First-principles data

Task: estimate the rev-vdW-DF2 result for SiH2I2 adsorbed on bare θ-TaN(0001), ending in Ta (coverage 1.12 per nm², reacted: split into SiH2 (on Ta) and 2 × I (on Ta), 2 I-Si bonds opened) (remark: the same calculation in r2SCAN+rVV10 missed its lab check; the surface is metastable, as it has a lower form).
Answer: reactive adsorption energy from the gas (negative if exothermic) -6.61 eV

Task: estimate the rev-vdW-DF2//r2SCAN+rVV10 result for the RuO4/Si(100) adsorption system, bare p(2×2) substrate with buckled dimers (coverage 0.85 per nm², reacted: 4 of its O on 1 Si, inserted into a surface bond, and in the surface 1 Si-Si bond opened) (remark: the same calculation in r2SCAN+rVV10 missed its lab check).
Answer: reactive adsorption energy from the gas (negative if exothermic) -7.10 eV

Q: What does rev-vdW-DF2 give for trisilylamine adsorbed on Ir(111), with a quarter layer of O in fcc hollows (2×2) (coverage 0.98 per nm², reacted: split into Si3NH4 (on Ir and O) and 5 × H (on Ir), 5 Si-H bonds opened) (remark: not checked against measurements; other products may be lower)?
A: The reactive adsorption energy from the gas (negative if exothermic) is -6.15 eV.

Q: What does r2SCAN+rVV10 give for HCl on the unpassivated, Ti-terminated (111) surface of TiN (coverage 1.08 per nm², reacted: split into Cl (on Ti) and H (on Ti), 1 Cl-H bond opened) (remark: this method missed its lab check; the slab's magnetism is unchecked; the slab's magnetism is probably much exaggerated; other products may be lower)?
A: The reactive adsorption energy from the gas (negative if exothermic) is -4.48 eV.